Simulation summary

According to GGA-PBEsol, Ba substituting for Sr in SrFe2OSe2 (space group Pmmn) (1 in 4) (remark: not the ground state; doubtful: the moment doesn't fit the electron count, so bands are partly filled on this k-mesh) has a net spin magnetisation per cell of 28.62 μ_B and a max. atomic spin moment ms of 2.915 μ_B.